Computed values

YMg₂Al in P4/mmm was studied in DFT (r2SCAN), where its mean interband ε2 from 800 to 2500 nm equals 28.
Ni₃Cu in P6₃/mmc was studied in DFT (r2SCAN), where its mean interband ε2 from 800 to 2500 nm equals 48.
YZr₂Ni₉ in P4/mmm was studied in DFT (r2SCAN), where its mean interband ε2 from 800 to 2500 nm equals 13.
FeRhGa₂ in P4/mmm was studied in DFT (r2SCAN), where its mean interband ε2 from 800 to 2500 nm equals 28.
La₄Bi₃N₂ in C2/m was studied in r²SCAN+rVV10, where its mean interband ε2 from 800 to 2500 nm equals 8.5.
Within DFT (r2SCAN), Pt3Ag in Cmmm is found to have a mean interband ε2 from 800 to 2500 nm of 45.
Hf₃NbSn₂C₂ in P3m1 was studied in DFT (r2SCAN), where its mean interband ε2 from 800 to 2500 nm equals 28.
Hf₃Ti₂Sb₃ in P6₃/mcm was studied in DFT (r2SCAN), where its mean interband ε2 from 800 to 2500 nm equals 34.